Simulation summary

As measured, BAs (F-43m) has a density of 5.22 g/cm³. Within PBEsol, wurtzite boron monoarsenide is found to have a ρ_calc of 5.229 g/cm3, an avg. NN distance rNN of 2.063 Å, a lattice parameter a of 3.361 Å, a c of 5.565 Å and an average As-site bond length (4 nearest neighbors) of 2.068 Å.